DFT results

When a neutral Ir-on-Pt antisite (next to 8 Al and 4 Ir) in IrPt2Al3 (I4/mmm) (24-atom cell) is calculated with r2SCAN, the average DOS within approximately ±0.4 eV of the Fermi level is 0.204 states/eV per atom. We ran PBEsol on Bi substituting for Cu in MgCu2O3 (Pmmn) (25% Bi) and found that its average DOS within approximately ±0.4 eV of the Fermi level is 0.342 states/eV per atom. When Ti5Se4 (I4/m) is calculated with rev-vdW-DF2, the average DOS within approximately ±0.4 eV of the Fermi level is 0.798 states/eV per atom. We ran HSE06 on an indium dopant on a zinc site in Sr3Pt7Zn2 (C2/m) (substitution level 1/6) and found that its average DOS within approximately ±0.4 eV of the Fermi level is 0.352 states/eV per atom. When ScAg8Zn2 (C2/m) is calculated with optPBE-vdW, the average DOS within approximately ±0.4 eV of the Fermi level is 0.314 states/eV per atom. We ran PBEsol on V8MoW3Ni4 (I4/mmm) and found that its average DOS within approximately ±0.4 eV of the Fermi level is 1.188 states/eV per atom and its highest zone-center phonon frequency of the computed cell is 336.5 1/cm. When Cr12GaSn2 (I4/m) is calculated with HSE06, the average DOS within approximately ±0.4 eV of the Fermi level is 0.371 states/eV per atom and the mixing energy relative to Cr4Sn and Cr4Ga in the I4/m structure is -2.579 meV atom⁻¹. We ran PBEsol on MoWSi2Ge2 (Cmmm) and found that its average DOS within approximately ±0.4 eV of the Fermi level is 0.190 states/eV per atom and its mixing energy relative to MoSiGe and WSiGe in the Cmmm structure is 1.160 meV atom⁻¹.